Calculated properties

According to RPBE on rescaled rev-vdW-DF2 geometries, a single Rh-for-Co substitution 0.9 Å under the mixed Co–Si termination of CoSi(100) (remark: the same calculation in rev-vdW-DF2 missed its lab check on pure metals; the clean slab may be magnetic) has a Rh-on-Co substitutional formation energy E_form with chemical potentials from the elemental solids (Co ferromagnetic) of -0.52 eV.
According to r²SCAN+rVV10, the band of the bend of CH bonded to two C and Ru (the 5th highest in wavenumber of 6 such; 2 modes per cell) at the reacting site after the step RuCp2 → Ru(C5H5)* + C5H5* on bare Ta(110) surface (1.2 nm² cell) (remark: not checked against measurements; the product may have lower forms) has an infrared band strength per cell for out-of-plane polarisation of 0.9 km/mol.
According to ωB97M-V/SMD//B3LYP-D4 with 12 explicit outer waters and a learned potential's vibrations, the aqueous conversion of [Hg(C2O4)2(H2O)3]²⁻ (octahedral, singlet, ligand bound by 3 carboxyl O) to [Hg(C2O4)2(H2O)]²⁻ (trigonal bipyramidal, singlet, ligand bound by 4 carboxyl O) (balanced by liquid water; ligand, in any protonation state: oxalate) (remark: not checked against measurements; unsure by about 10 kJ/mol) has a ΔG° at 25 °C of 16.0 kJ/mol.
According to r²SCAN+rVV10, a 2-atom Nb cluster on bare C54-TiSi2(001) (lowest form found, including any reaction with the surface) (remark: this method missed its lab check; may include a change of the surface itself; it reacts with the surface, and a lower structure may well be missing; the thin slab distorts; the surface is metastable, as it has a lower form) has an average adatom–adatom binding energy per atom of the cluster, isolated-adatom reference (positive = attractive) of -1.92 eV, a ΔE per atom relative to bulk metal of -0.01 eV and a per-atom atomisation energy of the adsorbed cluster into gas-phase atoms, leaving the clean slab of 6.77 eV.
At the DD-RSH-CAM level, arsenic incorporated on the gallium sublattice in cubic Ga3AlP4 [P-43m] (an ordered alloy) shows a transition level ε(+/2+) measured from the VBM of 0.96 eV, a transition level ε(+/2+) measured down from the CBM of 1.41 eV, a transition level ε(0/+) measured from the VBM of 1.36 eV and a transition level ε(0/+) measured down from the CBM of 1.01 eV.
At the r2SCAN level, cleavage on the (10-11) plane of hexagonal TaN [P-62m] (ε-phase structure, cut between atomic planes 0.53 Å apart, with N outermost on both sides) (remark: not checked against measurements; r2SCAN probably overstates the clean faces' magnetism) shows a relaxed W_sep (1×1 cell, total for the two surfaces) of 5.15 J/m2, an unrelaxed work of separation (both surfaces combined) of 5.86 J/m2, a σ_max of the rigid traction–separation curve of 49.3 GPa, a separation δ at maximum traction of 0.45 Å and an unrelaxed cleavage energy per broken bond of 1.70 eV.
According to binary-encounter-Bethe (BEB) theory on G0W0 levels//ωB97X-D3(BJ), gaseous AlCl(OiPr) (name: chloro(isopropoxo)aluminium) (remark: not checked against measurements) has a 70 eV total electron ionisation (EI) cross-section of 16.8 Å², a 100 eV total electron ionisation (EI) cross-section of 16.2 Å², a 200 eV total electron ionisation (EI) cross-section of 12.7 Å², a 500 eV total electron ionisation (EI) cross-section of 7.38 Å² and a 1000 eV total electron ionisation (EI) cross-section of 4.45 Å².
At the r2SCAN level, Sr on Hf's site next to W on Hf's site in monoclinic HfO2 [P21/c] (in its lowest form at each charge) (remark: not checked against measurements) shows a transition level ε(-/0) measured from the VBM of 2.72 eV, a pressure coefficient of the (0/-1) transition level relative to the valence band maximum of 6 meV/GPa and a rate of change with pressure of E_C − E_T for the (0/-1) level of -1 meV/GPa.
At the r²SCAN ΔSCF on r²SCAN+rVV10 geometries level, a Cl atom (in ClF, which has no bond to the surface; bonded to F) of reacted ClF3 (split into ClF (with no bond to the surface), CH3F (with CH3 from the slab, with no bond to the surface) and F (on Si)) on (111) face of silicon in which each topmost atom carries one CH3 (coverage 0.87 per nm²) (remark: other products may be lower; less sure, as electrons probably drifted into a level that the hole pulls down; a charge-transfer final state, so the main line may lie higher) shows a binding energy E_b of the chlorine 2p3/2 level with respect to the vacuum level of the surface without adsorbates (calibrated to one measured line) of 203.52 eV.
According to r2SCAN, an In atom (bonded to 4 O and 2 H; to 5 O without the defect; 1.92 Å from the defect) at an O vacancy holding two H (charge 0; as two H on metals; the missing O was bonded to 2 In and 2 Zn; nearest metals Zn at 1.9 Å, In at 2.2 Å, In at 2.5 Å, Zn at 2.7 Å and Zn at 3.6 Å) in amorphous In-Zn mixed oxide with a molar In-to-Zn ratio of 1:5 (remark: such values missed their lab check, which had only other elements; a learned potential made the glass) has a ¹¹⁵In quadrupolar coupling constant C_Q of 215 MHz and an asymmetry parameter of the nuclear quadrupole interaction of 0.53.
At the r²SCAN on r²SCAN+rVV10 geometries level, the reaction Si-CH3 + HBr → Si-Br + CH4 of one molecule with one Si-CH3 bond in porous organosilicate glass (SiCOH) with a CH3:Si ratio of 2:3 (Si27C18O45H54 model) (at one 1.84 Å bond picked for a low product, with the attacked Si bonded to 3 O and 1 C, and the leaving C to 3 H and 1 Si at angles of 110°, 111° and 111° to the bond) (remark: not checked against measurements; the glass is a bond-switching model) shows an energy of the molecular precursor state relative to the gas-phase molecule plus the empty glass of -0.06 eV.
At the r²SCAN+rVV10 level, the clean Cu(100) surface after uptake of 23.7 F atoms/nm² (1.01 nm² cell) (remark: a rebuilt layer, which a real surface needn't reach) shows a pre-modification mean Bader charge of surface Cu that becomes bonded to 1 added F of 0.01 e, a mean net atomic charge (Bader) after modification, surface Cu with 1 added F neighbours of 0.25 e, an initial mean bond distance to back-bonded Cu neighbors, intact bonds, for surface Cu that takes up 1 added F of 2.514 Å and a mean bond distance from surface Cu carrying 1 added F to its back-bonded Cu neighbors, intact bonds, after modification of 2.512 Å.
At the r2SCAN level, an ordered alloy with C on 1 of 16 Ge sites in Ge [Fd-3m] (neutral Ge15C cell of symmetry F-43m, in shear on (111) along [11-2], other stresses relaxed) shows an E_strain at shear strain γ = 21% of 105.0 meV atom⁻¹, an E_strain at shear strain γ = 24.5% of 133.6 meV atom⁻¹, an E_strain at shear strain γ = 28% of 162.7 meV atom⁻¹, an E_strain at shear strain γ = 31.5% of 191.6 meV atom⁻¹ and an E_strain at shear strain γ = 35% of 219.5 meV atom⁻¹.
At the HSE06-D3(BJ)//r²SCAN+rVV10 level, the reaction Sn* + 4 F* + SiBr4(g) → Sn vacancy + SnF3Br(g) + SiFBr3(g) at a top Sn atom (originally bonded to 6 F) on (001) SnF4 (1.65 nm² cell) (remark: r2SCAN+rVV10 missed its lab check on which materials etch) shows an energy of the overall reaction per atom removed of 2.93 eV.
At the ωB97X-D3(BJ) level, the transition state of the gas-phase protolysis Rh(CH2CHCH2)(CO)2 + CH3C(O)OH → Rh(CH3C(O)O)(CO)2 + CH3CHCH2 (singlet path) shows an absolute frequency of the imaginary mode of 1518 cm⁻¹ and a Hirshfeld partial charge summed over the first reactant's atoms of 0.08 e.
According to DD-RSH-CAM, sodium incorporated on the zinc sublattice in cubic MgZn7Se8 [F-43m] (an ordered alloy, on the 24g site with 4 Se neighbours at a mean 2.46 Å) (remark: this charge state isn't settled) has a shortest Na–Se bond length, q = +1 of 2.56 Å, an off-center distance of the Na dopant, charge state +1 of 0.78 Å, a shortest Na–Se bond length, q = 0 of 2.66 Å, an off-center distance of the Na dopant, charge state 0 of 0.14 Å, a shortest Na–Se bond length, q = -1 of 2.63 Å and an off-center distance of the Na dopant, charge state -1 of 0.03 Å.
At the LAK on r²SCAN geometries level, a Ga atom (bonded to 5 O at 1.86 to 2.12 Å) in amorphous In-Ga mixed oxide with a molar In-to-Ga ratio of 1:2 (defect-free, quenched sample 4) (remark: such values missed their lab check; a learned potential made the glass) shows a nuclear quadrupole coupling constant C_Q of ⁷¹Ga of -24.2 MHz.
According to r²SCAN+rVV10, a Cl atom (bonded to Ti of the surface) of the adsorbed product of the step WCl5 → WCl4* + Cl* on clean TiN(100) surface (coverage 0.86 per nm²) (remark: may be in another magnetic state; the product may have lower forms) has a bond length between adsorbate Cl and surface Ti of 2.32 Å and a vertical distance above the highest heavy atom of the adsorbate-free surface of 2.4 Å.
At the r²SCAN ΔSCF on r²SCAN+rVV10 geometries level, a C atom (in C2H5N; bonded to 2 H and N, and to Ir of the surface) of the adsorbed product of the step NMe2* → MeN=CH2* + H* (earlier: NMe2 is adsorbed alone) on pristine Ir(111) (coverage 0.98 per nm²) (remark: its lab check passed, but had no case like this; the product may have lower forms) shows a C 1s binding energy (referenced to the Fermi level, calibrated to one measured line) of 283.99 eV.
According to PBEsol on r²SCAN geometries, the model's 5 O atoms bonded to two Zr in the amorphous ZrO2 in a stack of Pt(111)/amorphous ZrO2/Pt(111) stack (remark: atoms' shifts narrowly missed their lab check; one small model of the interface; the shift's zero is unsure by a few tenths of an eV) has an avg. initial-state O 1s BE shift vs. the mean BE in a-ZrO2, 3–5.5 Å from the metal of -0.55 eV, a minimum initial-state ΔE_B(O 1s) relative to the mean E_B at 3–5.5 Å from the metal in amorphous ZrO2 of -0.86 eV and a highest O 1s binding energy shift in the initial-state approximation, relative to the average binding energy in amorphous ZrO2 at 3–5.5 Å from the metal of -0.33 eV.
According to r²SCAN ΔSCF on r²SCAN+rVV10 geometries, a C atom (in C12H33HfN4; bonded to 3 H and N; C-N 1.44 Å; one of 3 alike) of reacted Hf(NEtMe)4 (turned into C12H33HfN4 (with H from the slab, on O)) on amorphous SiO2 with 4.1 OH per nm² (coverage 0.69 per nm²) (remark: not checked against measurements; one small patch, and a learned potential made the glass; the surface is metastable, as it has a lower form; other products may be lower) has a C 1s CLS referenced to C bonded to 3 H and N in free Hf(NMeEt)4, average of 4 like atoms of -0.77 eV, an initial-state part of the C 1s shift relative to C bonded to 3 H and N in gaseous Hf(NEtMe)4, a mean over 4 such atoms of -0.10 eV and a final-state part of the C 1s binding-energy shift vs. the mean of 4 C atoms bonded to 3 H and N in gas-phase Hf(NEtMe)4 of -0.67 eV.
According to r2SCAN, oxygen at an interstitial site next to phosphorus incorporated on the germanium sublattice in zinc blende SiGe (an ordered alloy, charge -1, C2v symmetry, local vibrational mode: the 2nd highest of 8) has an isotopic shift in harmonic frequency when the defect's ¹⁶O is replaced by ¹⁸O of -15.6 cm⁻¹.
At the transition-state theory on RPBE//r²SCAN+rVV10 level, the reaction C2H5* → H* + C2H4(g) (β-hydride elimination; the group's β H atom goes to the Si atom that bore the alkyl) at the two atoms of one dimer (Si-C2H5 and Si-H) on 3C-SiC(001) (2×1), H-covered apart from the site (1.52 nm² cell) (remark: not checked against measurements; a lower path may exist; other bonds change too) shows a log10 of the rate constant in s⁻¹ at 1100 °C of 0.1, a log10 of the rate constant in s⁻¹ at 1350 °C of 2.1 and a log10 of the rate constant in s⁻¹ at 1600 °C of 3.6.
At the ωB97M-V/SMD//B3LYP-D4 level, the first activated complex in the wet etching of the Si-N bond of silicon nitride cluster Si(NH2)(OH)2-N(SiH3)2 by HF2⁻ with NH4⁺ in water (3 further explicit waters, etchant at 1 mol/L, its parts already together, associative path; at this point: Si-F forms) shows a Si(central)–N(leaving) Wiberg index of 0.78, an IAO net charge q(Si) of the central atom of 1.84 e, an IAO charge on the leaving N of -1.33 e and a Si-F Wiberg bond order (forming bond) of 0.17.